* amorphous SiO2 with 4.1 OH per nm², reaction O-H* + O-Cu(dmap)* → (O)2Cu* + Hdmap (later ligand exchange; following O-H* + Cu(dmap)2 → O-Cu(dmap)* + Hdmap; the grafted Cu is bonded to one O of the surface; dmap = 1-dimethylamino-2-propoxo), 1.45 nm² cell: transition-state theory on HSE06-D3(BJ)//r2SCAN+rVV10 with a CCSD(T) cluster correction (remark: r2SCAN+rVV10 missed its lab check on barriers; may be largely strain; one patch of a glass that a learned potential made; the products lie above the transition state) log10(k/s⁻¹) from the start of the reaction path at 100 °C 10.7, log10(k/s⁻¹) from the start of the reaction path at 200 °C 11.1, log10(k/s⁻¹) from the start of the reaction path at 300 °C 11.4, log10(k/s⁻¹) from the start of the reaction path at 400 °C 11.7